DFT results

With HSE12s, we obtain for a (010) slab of Cl2H3Rb5 (C2/m, No. 12) (4.3 Å film) (remark: doubtful: the cells may differ in a second way, such as a distortion that only some of them made, so their differences needn't come from the stated change) an IP of 4.43 eV.
With r2SCAN+rVV10, we obtain for a (11-20) slab of Cl6Cr2In (P-31m, No. 162) (12.4 Å film) an IP of 5.87 eV.
Calculations on a (110) slab of Ag2Cu3F8 (C2/m, No. 12) (10.2 Å film) with PBEsol+U yield an IP of 6.83 eV.
With PBEsol, we obtain for the (001) surface of PbCdOCl2 (P21/c) (8.9 Å film) an IP of 6.46 eV.
With HSE06, we obtain for a (001) slab of I3RbZn (C2/m, No. 12) (5.8 Å film) an IP of 6.74 eV.
Calculations on a (11-20) film of In4P3Sb (about 11 Å thick ({110} on the underlying cubic axes)) with r2SCAN yield an IP of 5.04 eV.
Calculations on a (110) slab of As2Cs2Ga2O (C2/m, No. 12) (11.4 Å film) with PBEsol yield an IP of 3.11 eV.
Calculations on a (11-20) slab of Ac2S2Te (P-3m1, No. 164) (4.8 Å film) with HISS yield an IP of 5.43 eV.
With PBEsol, we obtain for a (100) slab of beta-Cl3CrRb (18.0 Å film) (remark: not the ground state) an IP of 3.25 eV.
With r2SCAN+D3(BJ), we obtain for a (110) slab of AtH4N (P-43m, No. 215) (15.4 Å film) an IP of 5.09 eV.
Calculations on a (11-20) slab of AsCdInS (R3m, No. 160) (6.3 Å film) with LDA yield an IP of 5.58 eV.
Calculations on a sheet of MnBr2 (P63mc) (1 layer) with rev-vdW-DF2 yield an IP of 6.08 eV.